Task: estimate the r2SCAN+rVV10 result for a 4-atom copper nucleus on the surface of monolayer MoSe2 (lowest flat-lying form).
Answer: minimum Cu–Cu distance within the cluster 2.27 angstrom, shortest bond length to surface Se 2.34 angstrom, Bader net charge on the supported cluster (positive = electron-deficient) 0.39 e, Σm_Hirshfeld over the cluster atoms (spin only) 0.0 Bohr magnetons and cluster adhesion energy referenced to the unrelaxed gas-phase cluster in its supported shape (positive means bound) 2.52 eV

Q: What does PBEsol ΔSCF on r2SCAN+rVV10 geometries give for a Cl atom (in Cl3Ti; bonded to Ti, and to Hf of the surface; one of 2 alike) of the adsorbed product of the step O-H* + TiCl4 → O-TiCl3* + HCl on monoclinic HfO2(-111) hydroxylated to 2.3 bridged and 2.3 terminal OH groups/nm² (coverage 0.76 per nm²) (remark: its lab check passed, but had no case like this; the product may have lower forms)?
A: The Cl 2p3/2 XPS binding energy referred to the vacuum level of the surface before adsorption and calibrated to a single measured peak is 203.93 eV.

Task: estimate the DD-r2SCAN result for a pair made of the H interstitial and a Ge substitutional (H_i–Ge_Si) in diamond cubic Si [Fd-3m] (net spin 1 μB at charge 0 and 0 μB at charge -1, in a metastable form at charge 0) (remark: one charge is never the lowest (negative U); such barriers missed their lab check, and real ones can be far lower).
Answer: Marcus barrier height for electron trapping at the defect with charge 0 0.59 eV and Marcus barrier height for hole trapping at the defect with charge -1 0.17 eV

Task: estimate the LAK on r2SCAN geometries result for a Zn atom (neighbours O at 1.86, 1.87 and 2.02 Å; nearest metal Zn at 2.79 Å; 1.94 Å from the defect) at an O vacancy (charge +1; the missing O was bonded to 1 Ga and 2 Zn; nearest metals Ga at 1.6 Å, Zn at 1.9 Å, Zn at 1.9 Å, Zn at 3.4 Å and Zn at 3.5 Å) in amorphous GaZnO_x (Ga/Zn = 1/1) (remark: a learned potential made the glass; this form is never the stable one in HSE06).
Answer: s-orbital spin population in the atom's PAW sphere 0.007 electrons, l = 1 projected spin population in the atom's PAW augmentation sphere 0.018 electrons and d contribution to the atomic spin moment inside the PAW sphere 0.018 electrons

Q: What does PBE0-D3(BJ) give for the gas-phase reaction Ir(MeCp)(CO)2 + NH3 → Ir(NH2)(CO)2 + MeCpH?
A: The magnitude of the imaginary vibrational frequency at the first-order saddle point is 565 1/cm, the breaking N-H bond length in the transition state is 1.532 angstrom, the breaking Ir-C bond length in the transition state is 3.174 angstrom, the r‡(C···H), forming is 1.223 angstrom and the r‡(Ir···N), forming is 2.061 angstrom.

Q: What does ωB97M-V//ωB97X-D3(BJ) give for gaseous Te(NMe2)(OH) (name: (dimethylamido)(hydroxo)tellurium) (remark: not checked against measurements)?
A: The first vertical ionization energy is 8.19 eV, the adiabatic ionization potential is 7.55 eV, the adiabatic electron affinity is 0.64 eV and the vertical electron detachment energy of the anion is 2.11 eV.

Task: estimate the harmonic transition-state theory on RPBE//rev-vdW-DF2 result for the elementary step CHNH2* → CNH2* + H* on the Si-terminated (210) surface of HfSi (cell with b < c < a).
Answer: log10(kf/s⁻¹) at 200 °C 2.1, log10(kf/s⁻¹) at 300 °C 4.0, log10(kf/s⁻¹) at 400 °C 5.4 and log₁₀(k_−1/s⁻¹), reverse step, per site with θ = 1 for each reacting adsorbate, T = 300 °C 7.6

Q: What does r2SCAN-D4//ωB97X-D3(BJ) give for the reactant complex of the gas-phase reaction Ru(C2H5)Cp(CO)2 + Si(OH)(CH3)(OSiH3)2 → Ru(OSi(CH3)(OSiH3)2)Cp(CO)2 + C2H6 (singlet; second reactant: a molecular model of a silanol beside a methyl; surface modeled: a low-k organosilicate) (remark: not checked against measurements)?
A: The relative enthalpy at 298 K (vs. separated reactants) is -27.0 kJ/mol.

Q: What does HSE06 hybrid DFT give for P on Si's site next to a vacancy of N in β-Si3N4 [P63/m] (charge +1, spin 1/2, on the N site with 3 Si at a mean 1.74 Å, about C1 symmetry, nucleus: Si with 4 N at 1.73 Å, 5.89 Å from the atom with the most spin) (remark: this charge is never the stable one; the isotropic part lacks core polarization)?
A: The Si-29 contact hyperfine constant is -16.2 MHz and the b(²⁹Si) (A∥ = a + 2b) is -1.57 MHz.

Task: estimate the HISS result for an O vacancy near the interface of amorphous HfO2 on amorphous In3GaZn2O8 (0.1 Å into the amorphous HfO2 from interface 1) (remark: one site in one model; shallow levels aren't counted; a lower structure may be missing).
Answer: only stable charge state within the gap of amorphous In3GaZn2O8 2 e

Q: What does ωB97M-V//ωB97X-D3(BJ) give for the gas-phase dissociation i-Si4H10⁺ → Si(SiH3)3⁺ + H (remark: not checked against measurements)?
A: The D(0 K) is 1.80 eV.

Q: What does ωB97M-V//ωB97X-D3(BJ) give for the gas-phase dissociation GaMe2(NH2)⁺ → GaMe(NH2)⁺ + CH3 (remark: not checked against measurements)?
A: The D(0 K) is 0.93 eV.

Q: What does r2SCAN with HSE06 band edges give for a K substitutional (KGe) in diamond-cubic Ge (with the pure elements as reservoirs) (remark: an unsure finite-size correction; not converged with the cell's size; not checked against measurements)?
A: The formation energy for EF in the middle of the band gap is 3.50 eV and the q minimizing the formation energy E_f(q) at EF = Eg/2 above the VBM is -1 e.

Q: What does G₀W₀@r2SCAN + r2SCAN relaxation energies give for an Y atom occupying a Be lattice site (YBe) in wurtzite BeO [P63mc] (remark: less sure for a partly filled d or f shell; the host's gap may be too narrow; the carriers probably lie mostly on the host's atoms; not converged with the cell's size; not checked against measurements)?
A: The (−/2−) thermodynamic transition level above the valence band edge is 9.58 eV.

Q: What does rev-vdW-DF2 give for Cu in place of one Si atom in the top plane of the Co/Si-terminated CoSi(100) surface (remark: this method missed its lab check on pure metals; the clean slab may be magnetic)?
A: The reaction energy ΔE for host + Cu(s) → Cu-substituted host + Si(s) is 1.67 eV.

Task: estimate the HSE06 ΔSCF on r2SCAN geometries result for an In atom (neighbours O at 2.10, 2.12, 2.16, 2.19 and 2.35 Å; nearest metal Ga at 2.87 Å; 3.74 Å from the defect) at an O vacancy (charge +2; the missing O was bonded to 2 Ga and 1 Zn; nearest metals Ga at 1.8 Å, Zn at 2.0 Å, Ga at 2.7 Å, Zn at 3.0 Å and Zn at 3.5 Å) in amorphous In-Ga-Zn-O (In:Ga:Zn = 1:3:6) (remark: not checked against measurements; a learned potential made the glass; includes a lasting rearrangement of the glass; without the cell's charged background, about 0.2 eV higher per unit of positive charge).
Answer: In 3d chemical shift in binding energy, referenced to the average of all In sites in the defect-free film 0.60 eV

Q: What does r2SCAN on r2SCAN+rVV10 geometries give for the reaction Si-N + HF → Si-F + H-N of one molecule with one Si-N bond in amorphous SiCN:H with a hydrogen content of 39 at.% (simulation cell Si36N22C28H54) (at one 1.77 Å bond picked for a low transition state, with the attacked Si bonded to 1 H and 3 N, and the leaving N to 1 H and 2 Si at angles of 114° and 126° to the bond) (remark: the same calculation in r2SCAN+rVV10 missed its lab check on reaction energies; the glass is a bond-switching model)?
A: The product-state energy with the free molecule plus empty glass as the zero of energy (negative = more stable) is -1.00 eV.

Task: estimate the r2SCAN meta-GGA result for the metal/barrier/metal stack of fcc Ir(111), 4 atomic planes of NaCl-structure HfN(001), and fcc Ir(111) (listed from the bottom up, matched at 5:3:5 surface cells, strained by up to 2.7%, each crystal's close-packed rows turned from the last one's by 14° then 14°, the two leads aligned) (remark: an idealized interface).
Answer: spacing between the last plane of the lower Ir and the terminal HfN plane 2.66 angstrom, smallest iridium-nitrogen distance between the lower Ir and the HfN 3.19 angstrom and smallest iridium-hafnium distance between the lower Ir and the HfN 2.67 angstrom

Task: estimate the CCSD(T)//PBE0-D3(BJ) result for the gas-phase reaction GePhCl3 → GeCl3 + Ph (remark: not checked against measurements).
Answer: BDE at 298 K 374.8 kJ/mol

Task: estimate the ωB97M-V/SMD//B3LYP-D4 with no outer waters result for aqueous [FeF3(H2O)2]⁻ (trigonal bipyramidal, quintet).
Answer: intrinsic atomic orbital partial charge on iron 1.43 e, mean IAO partial charge on the F ligands -0.85 e, IAO charge per coordinated H2O (avg.) 0.06 e, net atomic charge of the most positive H from IAO population analysis 0.424 e and electron spin population at the iron centre 3.76

Q: What does DFT (PBEsol) give for (Gd, F) co-doped rutile TiO2 with 1 Gd replacing Ti and 1 F replacing O in 8 formula units (lowest arrangement found, stress-free, space group P1, the ideal rutile cell's axes a ≤ b, single domain at 0 K and fixed strain) (remark: the same calculation in r2SCAN+rVV10 missed its lab check; the cell is polar, so this may be a frozen ferroelectric's response; undoped rutile TiO2 comes out much too soft)?
A: The mean static dielectric constant ε0 is 42.2, the static relative permittivity along the a axis is 36.1, the static dielectric tensor component εbb is 38.9 and the c-axis static dielectric constant is 51.6.

Task: estimate the r2SCAN meta-GGA result for hexagonal Ru [P63/mmc] (under a constant hydrostatic pressure of 4 GPa, in tension along [0001], other stresses relaxed, stress and strain counted from the hydrostatic state).
Answer: ΔH at tensile strain ε = 1% 2.5 meV per atom, ΔH at tensile strain ε = 2.5% 15.2 meV per atom, ΔH at tensile strain ε = 5% 57.9 meV per atom and ΔH at tensile strain ε = 7.5% 123.8 meV per atom

Task: estimate the PBEsol + Landauer transport result for Co at the Σ11 (113)[1-10] symmetric tilt grain boundary in fcc Rh (substituting for Rh, 1.19 solute atoms per nm²) (remark: the same calculation in r2SCAN missed its lab check on pure metals' clean boundaries; what a magnetic solute adds depends strongly on the functional; may not be converged).
Answer: solute-induced increase in specific grain boundary resistance 0.022 fΩ m², specific resistance (resistance × area) 0.223 fΩ m², mean electron reflectivity 34.4 % and ballistic Landauer conductance per unit area 1.541 ×10¹⁵ S/m²

Task: estimate the harmonic transition-state theory on RPBE//rev-vdW-DF2 result for the surface reaction CH3CH2CH2_ads → CH3CHCH2_ads + H_ads on single-crystal Mo(321).
Answer: log10(kf/s⁻¹) at 200 °C 12.1, log10(kf/s⁻¹) at 300 °C 12.3, log10(kf/s⁻¹) at 400 °C 12.4 and log₁₀(k_−1/s⁻¹), reverse step, per site with θ = 1 for each reacting adsorbate, T = 300 °C 9.3